Calculated properties

r2SCAN+rVV10 predicts that a C atom (in C6O5W; bonded to W, and to N of the surface) of reacted W(CO)6 (split into C6O5W (on Ga and N) and O (on Ga)) on GaN(10-10) (clean surface) (surface concentration Γ = 1.01 nm⁻²) (remark: other products may be lower) has a bonded C–W distance of 2.11 angstrom, a C–N bond length to the surface of 1.18 angstrom and a height along the surface normal, measured from the adsorbate-free slab's topmost heavy atom of 2.3 angstrom.